thortveitite-type Mg$_2$As$_2$O$_7$, (110) facet, film 15.5 angstroms in thickness
functional: PBE+D3
E$_{vac}$ − E$_{CBM}$: 4.1 eV